Calculated properties

Compound & Space group & System & Theory & Remark & Highest optical phonon frequency at Γ [cm-1] \\
\hline
CsRbV$_{2}$N$_{4}$ & F$\bar{4}$3m & +2% uniaxial deformation along [110] & DFT-r2SCAN & without LO-TO splitting & 1049 \\